First-principles data

* InP0.875As0.125/InP interface on a (001) InP substrate: HSE06 with spin–orbit coupling CBM of the second layer relative to the first layer 0.058 eV, VBM of the first layer relative to the second layer 0.092 eV, calculated E_g(first layer) 1.234 eV, calculated E_g(second layer) 1.384 eV
* La0.5Bi0.5Al0.5Sc0.5O3/BiScO3 interface on a (001) BiScO3 substrate: a dielectric-dependent hybrid with spin–orbit coupling (remark: this method failed a lab check: barrier for electrons) CBM of the second layer relative to the first layer -0.090 eV
* Ag(111)/TaB(101) (CrB type) interface: r2SCAN+rVV10 work of separation (WoS) 2.41 J m⁻², metal–substrate work of adhesion W_a (not exceeding 2σ_metal) 2.41 J m⁻², contact angle (CA) 19 °, equilibrium interface separation d_eq 2.06 Å
* Pm-3m RbAu(110) on Pnnm RuSb2(110): r2SCAN+rVV10 with HSE06 band edges VBM of the film relative to the substrate 0.14 eV, CBM of the film relative to the substrate -0.20 eV
* Cu3Au(111)/BaO-ended BaSnO3(001) (cubic perovskite type) interface: r2SCAN+rVV10 (remark: this method failed a lab check: a work of adhesion's change between two substrates) work of separation (WoS) 0.86 J m⁻², metal–substrate work of adhesion W_a (not exceeding 2σ_metal) 0.86 J m⁻², contact angle (CA) 118 °
* Pnma TiSi(210) on Pmc21 ScAlN2(010) [wurtzite (10-10)]: r2SCAN+rVV10 minimum distance across the interface d_min 1.84 Å, interface dipole potential step ΔV 2.23 eV
* Fm-3m Ag(100) on Pn-3m SiC2N4(100): r2SCAN+rVV10 with HSE06 band edges (remark: this method failed a lab check: a barrier's change between two metals on one substrate) n-SBH 3.34 eV, p-SBH 2.22 eV
* HfRh3 on ZnSe(001): r2SCAN with HSE06 band edges (remark: this method failed its lab check) n-SBH 0.35 eV, p-SBH 1.94 eV
* P-6m2 MoP(10-10) on Fm-3m Cu(100): r2SCAN+rVV10 work of interfacial separation 3.03 J m⁻², minimum distance across the interface d_min 2.21 Å, V_CPD 0.73 eV
* tetragonal WSi2(110) on tetragonal Si3Ge(110) [diamond structure (100)]: r2SCAN+rVV10 (remark: this method failed a lab check: work of separation) work of interfacial separation 2.66 J m⁻²
* tetragonal LaCuOS(001) covered by orthorhombic PtGeSe(010): r2SCAN+rVV10 with HSE06 band edges VBM of the film relative to the substrate 0.11 eV, CBM of the film relative to the substrate -1.85 eV
* cubic YMg(110) on cubic InAs(110): r2SCAN+rVV10 (remark: this method failed a lab check: work of separation) work of interfacial separation 1.86 J m⁻²
* orthorhombic CaNb2O4(010) on rhombohedral MnTiO3(01-12): r2SCAN+rVV10 work of interfacial separation 1.13 J m⁻², minimum distance across the interface d_min 2.25 Å, interface dipole potential step ΔV -1.11 eV
* rhombohedral RbYS2(10-14) on rhombohedral BaTiO3(11-20): r2SCAN+rVV10 work of interfacial separation 0.95 J m⁻², minimum distance across the interface d_min 2.20 Å, interface dipole potential step ΔV 0.10 eV
* crystalline Hf3YN4–amorphous HfSiO4 interface, interfacial oxygen 7 nm⁻²: r2SCAN meta-GGA (remark: a learned potential made the glass; this method failed its lab check) eWF 4.581 eV
* Pd(111)/InTaO4(−111) (wolframite type) interface: r2SCAN+rVV10 with HSE06 band edges n-SBH 2.51 eV
* 4H-SiC channel with an amorphous Hf0.9La0.1O1.95 dielectric: r2SCAN with hybrid band edges (remark: a learned potential made the glass; this method failed a lab check: barrier for electrons) electron barrier height 0.77 eV
* Ni3B on AlGaSb2(110): r2SCAN meta-GGA areal energy density of the interface 0.74 J m⁻²
* Ga0.5625In0.4375P/Ga0.4375Al0.5625As interface on a (001) Ga0.4375Al0.5625As substrate: HSE06 with spin–orbit coupling CBM of the second layer relative to the first layer 0.157 eV, VBM of the first layer relative to the second layer -0.138 eV, calculated E_g(first layer) 1.937 eV, calculated E_g(second layer) 1.957 eV
* tetragonal Ga2AsP(100) [zincblende (110)] covered by cubic CuBr(110): r2SCAN+rVV10 with HSE06 band edges (remark: not checked against measurements) VBM of the film relative to the substrate -0.49 eV, CBM of the film relative to the substrate -0.07 eV
* crystalline Hf3V on amorphous HfO2: r2SCAN meta-GGA (remark: a learned potential made the glass; this method failed its lab check) eWF 3.665 eV
* tetragonal Hf3Te2(001) on orthorhombic La3TaO7(001): r2SCAN+rVV10 minimum distance across the interface d_min 3.22 Å, interface dipole potential step ΔV 0.20 eV
* tetragonal ZnSiAs2(110) on cubic Si(110): r2SCAN+rVV10 work of separation (WoS) 2.57 J m⁻², closest atomic contact across the interface 2.33 Å, interfacial dipole shift -0.30 eV
* largely disordered SrTi–amorphous ZrO2 interface, interfacial oxygen 2 nm⁻²: r2SCAN meta-GGA (remark: a learned potential made the glass; this method failed its lab check) eWF 3.573 eV